DFT results

r2SCAN predicts that perovskite samarium scandate has a Debye mean of the sound speeds of 4.17 km/s, a highest sound speed in any direction of 7.08 km/s, a lowest sound speed in any direction of 3.56 km/s, an acoustic impedance of a polycrystal of 43.5 MRayl and a least lattice thermal conductivity at 300 K by Cahill's model of 1.20 W/(m K).
r2SCAN+rVV10 gives copper zinc gallium telluride (CuZnGaTe₃) (Cm, No. 8) a Debye mean of the sound speeds of 2.35 km/s, a highest sound speed in any direction of 4.22 km/s, a lowest sound speed in any direction of 1.70 km/s, an acoustic impedance of a polycrystal of 23.2 MRayl and a least lattice thermal conductivity at 300 K by Cahill's model of 0.48 W/(m K).
r2SCAN predicts that calcium zirconium oxide (Ca₄ZrO₆) (R3̄c, No. 167) has a Debye mean of the sound speeds of 3.64 km/s, a highest sound speed in any direction of 8.36 km/s, a lowest sound speed in any direction of 2.44 km/s, an acoustic impedance of a polycrystal of 24.2 MRayl and a least lattice thermal conductivity at 300 K by Cahill's model of 1.08 W/(m K).
r2SCAN+U predicts that Ba1 Ni1 O6 Sr1 W1 (F4̄3m, No. 216) has a Debye mean of the sound speeds of 3.69 km/s, a highest sound speed in any direction of 6.06 km/s, a lowest sound speed in any direction of 3.08 km/s, an acoustic impedance of a polycrystal of 43.4 MRayl and a least lattice thermal conductivity at 300 K by Cahill's model of 1.10 W/(m K).